| Crystal | Case | Method | Result |
|---|---|---|---|
| symmetric [1-10] tilt grain boundary on the (112) plane of C11b MoSi2 containing S in place of Si | 1.22 solute atoms per nm² | r2SCAN | shortest S-Si distance 2.12 Å; shortest S-Mo distance 2.46 Å; Bader charge of the S solute -1.28 e; expansion normal to the boundary, relative to the clean one -0.01 Å |
| MnP-type NiSi (111) twin boundary with S in place of Si | 2.63 solute atoms per nm² | r2SCAN | shortest S-Si distance 2.18 Å; shortest S-Ni distance 2.22 Å; Bader charge of the S solute -0.99 e; expansion normal to the boundary, relative to the clean one 0.00 Å |
| S substituting for Ti at the (011) twin boundary in C54 TiSi2 | 3.53 solute atoms per nm², with a the shortest axis and c the longest | r2SCAN | shortest S-Si distance 2.25 Å; shortest S-Ti distance 2.59 Å; Bader charge of the S solute -1.27 e; expansion normal to the boundary, relative to the clean one 0.13 Å |